Simulation summary

## Sr$_{3}$VN$_{3}$ (space group Cmcm, No. 63), neutral Vac$_{\mathrm{Sr}}$ center (site 1 of 2), 28-atom supercell, elemental reference states
MACE-MPA-0 (machine-learned potential) results
E$_{form}$: 0.79 eV

## Hf$_{2}$MoPd (space group Fm$\bar{3}$m, No. 225), neutral Pd$_{\mathrm{Mo}}$ center, 32-atom supercell, elemental reference states
AM05 results
remark: doubtful: it includes the strain energy of another functional's geometry
E$_{form}$: -0.90 eV

## Hf$_{2}$GaN (space group R3m, No. 160), neutral Ga$_{\mathrm{Hf}}$ center (site 1 of 2), 28-atom supercell, elemental reference states
PBEsol results
E$_{form}$: 2.82 eV

## MgZr$_{2}$In (space group I4/mmm, No. 139), neutral N$_{\mathrm{i}}$ center, 32-atom supercell, elemental reference states
PBEsol results
E$_{form}$: -2.60 eV

## ordered In$_{0.8}$Al$_{0.2}$P$_{0.4}$As$_{0.6}$ (space group Cm, No. 8), neutral V$_{\mathrm{In}}$ center (site 1 of 4), 30-atom supercell, elemental reference states
r2SCAN results
remark: doubtful
E$_{form}$: 4.39 eV

## VW2CN2 (space group P3m1), neutral O interstitial, 24-atom cell, from the pure elements
PBEsol results
E$_{form}$: 4.57 eV

## CdSnAsSb (space group I2$_{1}$2$_{1}$2$_{1}$, No. 24), neutral Cd$_{\mathrm{Sb}}$ center, 32-atom supercell, elemental reference states
HSE06 results
remark: doubtful: it includes the strain energy of another functional's geometry
E$_{form}$: 1.34 eV

## RuRh$_{5}$Pd$_{2}$ (space group I4/mmm, No. 139), neutral Pd$_{\mathrm{Rh}}$ center (next to 4 Pd, 6 Rh and 2 Ru), 32-atom supercell, elemental reference states
r²SCAN+D3(BJ) results
E$_{form}$: 0.09 eV

## Cr$_{3}$Ni$_{5}$ (space group Cmmm, No. 65), neutral V$_{\mathrm{Ni}}$ center (site 1 of 3), supercell of 32 atoms, under nickel-rich conditions
PBEsol results
remark: doubtful
E$_{form}$: 1.88 eV

## TiPt$_{12}$Sn$_{3}$ (space group P4/mmm, No. 123), neutral Sn$_{\mathrm{Pt}}$ center (site 2 of 5), 32-atom supercell, elemental reference states
r2SCAN results
E$_{form}$: 2.76 eV

## La$_{6}$SiP$_{2}$Se$_{3}$ (space group C2/m, No. 12), neutral H$_{\mathrm{i}}$ center, 36-atom supercell, elemental reference states
LDA results
remark: doubtful: it includes the strain energy of another functional's geometry
E$_{form}$: -0.38 eV

## La$_{3}$Rh$_{9}$B$_{2}$Ge (space group P$\bar{3}$m1, No. 164), neutral B$_{\mathrm{i}}$ center, 30-atom supercell, elemental reference states
r²SCAN+rVV10+SOC results
remark: doubtful: it includes the strain energy of another functional's geometry
E$_{form}$: 0.29 eV